First-principles data

According to RPBE on r2SCAN geometries, Os on Ti's site in TiN (Fm-3m) (remark: not checked against measurements) has a defect formation energy of dissolved Os, chemical potentials fixed by bulk Os and bulk Ti of 5.65 eV.

At the RPBE//rev-vdW-DF2 level, the ring-opening step cyclo[CCHCHCHCH]* → CHCHCHCCH* on the Al-terminated NiAl(100) surface shows a forward barrier E_a,fwd, referenced to the adsorbed reactant of 1.52 eV.

At the LAK on r2SCAN geometries level, an O atom (bonded to 1 In, 1 Ga and 2 Zn; to 1 Ga and 2 Zn without the defect; 2.96 Å from the defect) at an O vacancy with one H 2.2 Å away (charge -1; as H on metal; the missing O was bonded to 1 In and 3 Zn; the metals nearest to the vacant site are Zn at 1.5 Å, In at 1.9 Å, Zn at 2.4 Å, Zn at 2.5 Å and Zn at 3.7 Å) in amorphous multicomponent oxide with In, Ga and Zn cations in a mole ratio of 2:1:2 (remark: such values missed their lab check; a learned potential made the glass; metals trap two of the electrons, and in HSE06 such forms are almost never as stable as charge +1) shows a ¹⁷O quadrupole coupling constant (C_Q) of -2.03 MHz.

According to r2SCAN molecular dynamics, the recoil ejection of HfCl2 from the surface of rearranged form of bare monoclinic HfO2(001), then modified (O replaced by 2 Cl: 5.7 per nm²) (kick along the outward normal to the group HfCl2 as a whole, which has 1 Hf-O and 2 Hf-Cl bonds to the surface and whose Hf lies 1.98 Å below the highest atom, 1.06 nm² cell at 0 K, one trajectory after a recoil of 3.963 eV, the departing fragment being the kicked atoms with any ligands that hung on them, less any that have broken away) (remark: may be off, as the trajectory didn't conserve energy well) has a local magnetic moment of the ejected fragment (atomic spheres) at 32.04 fs of 0.00 μ_B, a local magnetic moment of the ejected fragment (atomic spheres) at 77.04 fs of 0.00 μ_B, a local magnetic moment of the ejected fragment (atomic spheres) at 155.04 fs of 0.00 μ_B, a local magnetic moment of the ejected fragment (atomic spheres) at 248.04 fs of 0.00 μ_B, a local magnetic moment of the ejected fragment (atomic spheres) at 353.03 fs of 0.00 μ_B and a local magnetic moment of the ejected fragment (atomic spheres) at 485.03 fs of 0.00 μ_B.